First-principles data

r2SCAN gives Pb4HgS3Se2 (R3m) a hole mass (harmonic mean over directions) of 0.453 m_e.
HSE06 predicts that MnP2 (P6/mmm) (remark: not the ground state) has a volume of 15.1 Å³/atom.
PBEsol gives In3BN2P2 (Pm) (on the lattice of Ga3BN2P2) a density of states within about 0.2 eV of the Fermi level of 0.063 states/eV per atom.
PBEsol predicts that Ag2AlInSeS3 (P1) has a volume of 23.0 Å³/atom.
PBEsol gives AuB (I4/mmm) (using the PtB cell parameters) a resistivity times mean free path, ρλ (in the basal plane) of 6.790 10⁻¹⁶ Ω m² and a resistivity times mean free path, ρλ (along c) of 17.96 10⁻¹⁶ Ω m².
r2SCAN predicts that BaCu2As2 (P4/nmm) has a density of states within about 0.2 eV of the Fermi level of 0.387 states/eV per atom.
N12 predicts that Au5Sn (C2/m) has a density of states within about 0.4 eV of the Fermi level of 0.319 states/eV per atom.
BEEF-vdW predicts that SrBe2As2 (I4/mmm) has an elastic Debye temperature of 314.8 K.
LDA (VWN) predicts that Zr2S3Te (P3m1) (+1% (0001) biaxial strain) has a theoretical band gap of 0.00 eV.
EAM (force field) gives χ-WCo3 (ε_biax = +3% in the (10-10) plane, all other strains zero) (remark: without LO-TO splitting) a highest zone-center phonon frequency of 285 cm-1.
PBEsol predicts that YTeH (P-6m2) has a volume of 18.7 Å³/atom.
HISS predicts that Mn2FeC6As6 (P-31m) has a theoretical band gap of 0.80 eV.
HSE06 gives Ni2Co3Pd (P-6m2) (-0.5% biaxial strain in the (11-20) plane) (remark: doubtful: the cell isn't fully relaxed) a volume of 12.5 Å³/atom.
MACE-MPA-0 (machine-learned potential) predicts that MnCu2Al (Fm-3m) (using the MnNi2Al cell parameters) (remark: without LO-TO splitting) has a highest zone-center phonon frequency of 319 cm-1.
MACE-MPA-0 (machine-learned potential) gives AgAlSiSe4 (I-4) a volume of 26.3 Å³/atom.
HSEsol gives RuPtAl2 (P4/mmm) (remark: without LO-TO splitting) a highest zone-center phonon frequency of 347 cm-1.